Calculated properties

a-SiO2 (4.1 OH/nm²), tetrakis(dimethylamido)hafnium adsorbed on a full inhibitor layer of trimethoxy(propyl)silane (bound by Si(nPr)(OMe)3 + H* → SiC5H13O2* + CH4O; 2.8 per nm²), less one molecule per cell,, 1.45 nm² cell
functional: r2SCAN+rVV10
remark: not checked against measurements; one patch of a glass that a learned potential made; the slab has a lower form
molecular ΔE_ads (negative for binding): -0.89 eV

Al3Sc (Pm-3m), free-standing 0.65 nm diameter [100] nanowire, 8 atoms per repeat, as Al6Sc2
functional: r2SCAN
remark: not checked against measurements
energy ΔE above the bulk crystalline phase (T = 0 K): 1.128 eV per atom
energy relative to bulk, normalised to the nominal surface area (T = 0 K): 1.73 J m⁻²

restructured hydroxylated hexagonal La2O3(0001) carrying OH, following ligand exchange of 5.0 OH nm⁻² for Br, removal of one surface atom as LaBr3(g), 1.20 nm² cell
functional: HSE06//r2SCAN+rVV10
remark: not checked against measurements; a rebuilt layer, which a real surface needn't reach; an upper bound
energy cost of removal at the easiest site found, with any ligands abstracted from the surface: 4.59 eV

Sr/Si co-substituted wurtzite AlN with cation-site fractions of 8.33% Sr and 8.33% Si, stress-free, one quasi-random Al40Sr4Si4N48 cell
functional: HSE06
open-circuit LA velocity along c, v_L^D: 10.03 km s⁻¹

monoclinic HfO2 (P21/c, no. 14), carbon-for-oxygen substitution (C_O), in its lowest form at each charge
functional: HSE06
remark: not checked against measurements
charge-state +3 relaxation volume, Fermi level pinned to the valence band edge: -0.1 Å^3
relaxation volume in charge state +3 with the Fermi level at the conduction band minimum: 0.1 Å^3

gaseous WCl2Br, name: bromodichlorotungsten
functional: ωB97M-V without VV10//ωB97X-D3(BJ)
electric dipole moment: 0.13 D

O vacancy near the amorphous ZrO2/amorphous Al2O3 interface, 0.5 Å into the amorphous Al2O3 from interface 2, at a site bonded to 2 Al + 1 Zr
functional: TASK
remark: one site in one model; a nearby site is lower; a lower state of another sort isn't counted; a lower structure may be missing; the same calculation in HSE06 missed its lab check
+2/+1 trap level above the valence band edge of amorphous ZrO2: 2.78 eV

4H-SiC (P63mc), C on Si's site next to C on Si's site, 4H polytype, charge +2, C1 symmetry, atom: the defect's C with the shorter distance to its nearest C, with 4 C as neighbours
functional: r2SCAN
remark: the structure may be metastable in r2SCAN; the structure changed as it relaxed; further local modes may be missing
Einstein frequency along the stiffest axis (all other atoms fixed): 869 cm⁻¹
second-highest vibrational wavenumber from the single-atom partial Hessian (all other atoms frozen): 728 cm⁻¹
Einstein wavenumber along the softest principal axis (all other atoms fixed): 473 cm⁻¹

amorphous In-Ga-Zn oxide (In:Ga:Zn = 1:3:2), Zn atom (bonded to 5 O; to 4 O without the defect; 3.91 Å from the defect) at an O vacancy (charge 0; the missing O was bonded to 1 In, 1 Ga and 1 Zn; nearest metals Zn at 1.5 Å, Ga at 1.6 Å, In at 2.5 Å, Ga at 3.1 Å and Ga at 3.1 Å)
functional: r2SCAN
remark: not checked against measurements; a learned potential made the glass; with the core hole its sign may differ
initial-state chemical shift of the Zn 1s binding energy from its mean in the defect-free film: -0.33 eV
ΔE_B(Zn 1s, initial state) with respect to the same site in the defect-free cell: -0.04 eV

non-crystalline Na2Si2O5, reaction Si-O + H2O → Si-OH + H-O of one molecule with one Si-O bond, at one 1.58 Å bond picked as typical, with the attacked Si bonded to 4 O, and the leaving O to 1 Si and 3 Na at angles of 92°, 108° and 132° to the bond
functional: rev-vdW-DF2 on r2SCAN+rVV10 geometries
remark: barely checked against measurements; a learned potential made the glass; other bonds change too; probably about 0.2 eV too low, to judge by coupled cluster on molecules; the search is unsure in glasses with a metal; includes the molecule's move from another atom, where it may react more easily; the attacked bond doesn't fully break
ΔE‡ relative to the molecule's lowest minimum beside the bond: 0.75 eV

Cu (Fm-3m, no. 225), pair of substitutional F and S atoms on the Cu sublattice, 108-site supercell
functional: RPBE on rescaled r2SCAN geometries
remark: the same calculation in r2SCAN missed its lab check on indium's pairs in Cu and Ag; the two sharing one site, which wasn't tried, may be lower
binding energy (most stable structure identified, positive for attraction and negative for repulsion): 0.388 eV

(0001) face of beta-Si3N4 carrying 6.0 NH2 sites and 6.0 NH sites per nm², band of the bend of NH bonded to Mo and N (mixed with the rock of NH2 bonded to N; the higher in wavenumber of 2 such; one mode per cell) at the reacting site after the step N-MoF5* + N2H4 → N-MoF4(NHNH2)* + HF (earlier: MoF6 binds at N-H and loses F as HF; one surface proton had also moved), 1.5 nm² cell
functional: PBEsol
remark: such values missed their lab check in r2SCAN+rVV10; the product may have lower forms
harmonic frequency: 1416 cm⁻¹

reaction PhEt* → cyclo[C(CHCH3)CHCHCHCHCH]* + H* on Mo(110), PhEt: ethylbenzene
functional: harmonic transition-state theory on rev-vdW-DF2
remark: this method missed its lab check on barriers
log10 of the forward rate coefficient in s⁻¹ at 200 °C: 11.7
log10 of the forward rate coefficient in s⁻¹ at 300 °C: 11.8
log10 of the forward rate coefficient in s⁻¹ at 400 °C: 12.0
common logarithm of the rate constant of the back reaction in s⁻¹ per site, at 300 °C and unit coverages: 5.4
log₁₀ of the surface reaction probability per collision from the gas phase at 300 °C: 0.0

reduced-density amorphous InGaZnO4 (ρ = 5.24 g cm⁻³), O atom (bonded to 1 Ga and 2 Zn; to 1 Ga and 3 Zn without the defect; 3.20 Å from the defect) at an O vacancy holding two H (charge 0; as two H on metals; the missing O was bonded to 2 Ga and 1 Zn; nearest metals Zn at 1.7 Å, Ga at 2.0 Å, Ga at 2.7 Å, Zn at 2.8 Å and Zn at 3.5 Å)
functional: r2SCAN
remark: not checked against measurements; a learned potential made the glass; includes a lasting rearrangement of the glass; with the core hole its sign may differ
initial-state chemical shift of the O 1s binding energy from its mean in the defect-free film: 0.18 eV
ΔE_B(O 1s, initial state) with respect to the same site in the defect-free cell: -0.22 eV

inward diffusion of H at the Rh(100) surface, 1.7 H atoms/nm², from its most stable site up to 2.15 Å deep to that 2.15 to 4.3 Å deep, no tunneling
functional: RPBE + harmonic transition-state theory on rescaled rev-vdW-DF2 geometries and vibrations
base-10 logarithm of the rate constant in s⁻¹ at 200 °C: 8.2
base-10 logarithm of the rate constant in s⁻¹ at 300 °C: 9.0
base-10 logarithm of the rate constant in s⁻¹ at 400 °C: 9.6

bare (010) surface of NiSi (space group Pnma, b < a and b < c), Al atom (in C3H10AlN; bonded to H and N, and to Ni and Si of the surface) of reacted AlH3(NMe3) (split into C3H11AlN (on Ni and Si) and H (on Si)), coverage 0.89 per nm²
functional: PBEsol ΔSCF on r2SCAN+rVV10 geometries
remark: not checked against measurements; the thin slab distorts; the surface is metastable, as it has a lower form; other products may be lower
core-level Al 2p3/2 binding-energy shift (relative to Al bonded to 3 H and N in gaseous AlH3(NMe3), after adding the adsorbate-free surface's work function): -0.18 eV